Crystal & Case & Functional & Remark & Defect transition level (+1/-1) above E_V of Si₀.₇₅Ge₀.₂₅ [eV] \\
\hline
interstitial H near the SiO₂/Si₀.₇₅Ge₀.₂₅(110) interface, with the Si₀.₇₅Ge₀.₂₅ strained to Si & 9.4 Å into Si₀.₇₅Ge₀.₂₅ from interface 2, bonded to 1 Ge + 1 Si at charge +1 and to 1 Si at charge -1 & TASK & one site in one model; includes a wider rearrangement of the stack; its depth differs with its charge; the same calculation in HSE06 missed its lab check & 0.38 \\